First-principles data

When a neutral Se-site vacancy (V<sub>Se</sub>) (site 1 of 2) in In8 S3 Se2 Te3 (Cm, monoclinic) (48-atom host supercell) is calculated with r2SCAN meta-GGA, the avg. 1NN radial relaxation around the defect (+ outward, − inward) is -0.443 Å and the maximum host-atom displacement is 0.763 Å.
When Au replacing Cr (Au<sub>Cr</sub>) (site 2 of 2) in Cr2 Mo1 O6 V1 (R3, rhombohedral) (substituted fraction x = 1/8) is calculated with DFT (PBEsol), the energy of substitution is 5.13 eV.
We ran r2SCAN meta-GGA on the Pd1 Sc2 Zr1(110) surface (P4/mmm, tetragonal) (11.6 Å thin film) and found that its surface energy σ is 1.35 J m⁻².
We ran N12 on Nb1 Pd6 Sc1 (P4/mmm, tetragonal) and found that its density of states within about 0.4 eV of the Fermi energy is 0.531 states/eV per atom.
We ran r2SCAN meta-GGA on the Cu3 Mg1 Ni2(0001) surface (R-3m, rhombohedral) (18.8 Å thin film) (remark: doubtful) and found that its density of states within about 0.2 eV of the Fermi energy is 0.670 states/eV per atom.
When a sheet of TaPtSe3Te (Cm) (3 layers) is calculated with r2SCAN+SOC, the density of states within about 0.2 eV of the Fermi energy is 0.557 states/eV per atom.
We ran HSE06 hybrid DFT on a (100) slab of Al2 Ga1 V5 (t<sub>film</sub> ≈ 9 Å, surface ∥ parent {110}_tet, Zn replacing the outermost Al) and found that its workfunction is 4.33 eV.
We ran evGW0@PBEsol on Cd3 Ge4 N8 Zn1 (P1, triclinic) and found that its computed band gap is 2.21 eV.
When B1 Cu2 Se3 (Cmc2<sub>1</sub>, orthorhombic) is calculated with DFT (PBEsol), the cell volume per atom is 17.7 Å³ per atom.
When the Al3 As3 In1 Sb1(010) surface (Cm, monoclinic) (10.4 Å thin film) is calculated with HSE06 hybrid DFT, the surface energy σ is 0.66 J m⁻².
When YMn2B2 (I4/mmm) is calculated with DFT (PBEsol), the density of states within about 0.4 eV of the Fermi energy is 0.739 states/eV per atom, the spin polarisation near the Fermi level is 27.92 % and the largest single-site spin moment (m<sub>max</sub>) is 0.834 Bohr magnetons.
When a (0001) film of RhPd (about 9 Å thick ({0001} on the underlying hexagonal axes), with Au for the outermost Pd) is calculated with rVV10, the density of states within about 0.2 eV of the Fermi energy is 1.222 states/eV per atom.